Calculated properties

| Crystal | System | Method | Remark | Reaction barrier with respect to the adsorbed reactant [eV] | Overall barrier (largest rise from any state to a later one) [eV] |
|---|---|---|---|---|---|
| α-cristobalite SiO2(101) with 4.9 single silanols per nm² | etch step (*CH2)2(*O)SiF + H(g) → (*CH2)(*O)SiHF + *CH2• (H• breaking the Si-C back bond, from the Si side; CH2 in place of two of the site's O neighbours), 1.63 nm² cell | rev-vdW-DF2//r2SCAN+rVV10 | r2SCAN+rVV10 missed its lab check on barriers; semilocal DFT tends to lower or remove radicals' barriers | 0.56 | 0.56 |